[r²SCAN with independent particles and HSE06's gap] Hg2GeO4 (space group Fddd): high-frequency dielectric constant ε∞ in the independent-particle approximation = 4.29, polarization-dependent absorption edge shift = 0.43 eV, maximum theoretical power conversion efficiency (PCE) of a solar absorber layer 500 nm thick = 5.6 %, optical absorption coefficient α at 589 nm = 0.00 per μm
[r²SCAN+rVV10] Sr4As2BrCl (space group P2/m): calculated density = 4.04 g/cm3, energy relative to competing phases = 11 meV/atom, cohesive energy per atom = 4.00 eV per atom